Computed values

formula & method & remark & result \\
\hline
a-AsSbSe2 & r2SCAN+rVV10 & a learned potential made the glass & density 4.993 g/cm3; Young's modulus of elasticity 19.8 GPa; average CN 2.57; average bond length 2.570 Å; formation energy relative to the pure elements -0.0864 eV per atom \\
amorphous As24Sb22Ga11.5S42.5 & a learned potential & - & density 4.226 g/cm3; atomic number density 38.32 atoms/nm³; mean coordination number (MCN) 2.826 \\
non-crystalline cobalt-iron-tantalum-boron (36 at.% Co, 36 at.% Fe, 8 at.% Ta and 20 at.% B) & DFT (r2SCAN) & a learned potential made the glass & density 8.998 g/cm3; average CN 12.1; average bond length 2.475 Å; formation energy relative to the pure elements -0.00605 eV per atom \\
amorphous Bi63Ti20Pb17 oxide & r2SCAN+rVV10 & a learned potential made the glass & density 7.841 g/cm3; Young's modulus of elasticity 49.3 GPa; average cation coordination number 5.02; average bond length 2.225 Å; formation energy relative to the pure elements -1.76 eV per atom \\
a-Zn–Si–W–Ga–O (14.2 at.% Zn, 10.2 at.% Si, 7.3 at.% W, 4.7 at.% Ga and 63.6 at.% O) & r2SCAN+rVV10 & a learned potential made the glass & density 4.741 g/cm3; Young's modulus of elasticity 57.7 GPa; average cation coordination number 4.29; average bond length 1.834 Å; formation energy relative to the pure elements -2.23 eV per atom \\
amorphous Al58Hf23La19 oxide & r2SCAN+rVV10 & a learned potential made the glass & density 5.439 g/cm3; Young's modulus of elasticity 122 GPa; average cation coordination number 5.34; average bond length 2.060 Å; formation energy relative to the pure elements -3.46 eV per atom \\
a-Zn–W–Ge–O (26 at.% Zn, 7.9 at.% W, 5.5 at.% Ge and 60.6 at.% O) & r2SCAN+rVV10 & a learned potential made the glass & density 5.762 g/cm3; Young's modulus of elasticity 67.7 GPa; average cation coordination number 4.47; average bond length 1.924 Å; formation energy relative to the pure elements -1.83 eV per atom \\
a-SbSeS (atomic ratio Sb:Se:S = 50:45:5) & r2SCAN+rVV10 & a learned potential made the glass & density 5.311 g/cm3; Young's modulus of elasticity 20.8 GPa; average CN 2.63; average bond length 2.689 Å; formation energy relative to the pure elements -0.127 eV per atom \\
a-Si–Y–Al–O–N (21.8 at.% Si, 13.9 at.% Y, 1.9 at.% Al, 53.1 at.% O and 9.4 at.% N) & r2SCAN+rVV10 & a learned potential made the glass & density 3.623 g/cm3; Young's modulus of elasticity 102 GPa; average cation coordination number 4.90; average bond length 1.985 Å; formation energy relative to the pure elements -3.02 eV per atom \\
a-SiSbSe (atomic ratio Si:Sb:Se = 25:15:60) & r2SCAN+rVV10 & a learned potential made the glass & density 3.839 g/cm3; Young's modulus of elasticity 15.1 GPa; average CN 2.67; average bond length 2.402 Å; formation energy relative to the pure elements -0.318 eV per atom \\
Ti3Zr2 metallic glass & DFT (r2SCAN) & a learned potential made the glass & density 5.493 g/cm3; average CN 12.0; average bond length 3.016 Å; formation energy relative to the pure elements 0.140 eV per atom \\
a-As2S3 & a learned potential & - & density 2.964 g/cm3; atomic number density 36.27 atoms/nm³; mean coordination number (MCN) 2.402 \\